DFT results

r2SCAN molecular dynamics predicts that one impact of a neutral 14.3 eV Xe atom on adsorbate-free Pt(111) (incident at 45° from the normal, on a line that passes 1.69 Å from Pt at the top and 0.41 Å from Pt at the top, slab at 0 K) (remark: not checked against measurements; one trajectory, not a mean) has a final kinetic energy of the scattered Xe atom of 8.57 eV, a kinetic energy of reflected xenon normalised to its impact energy (E/E0) of 59.9 %, an outgoing angle of the reflected xenon atom with respect to the surface normal of 51 deg and an angle between the incident and final velocities of the scattered Xe of 84 deg.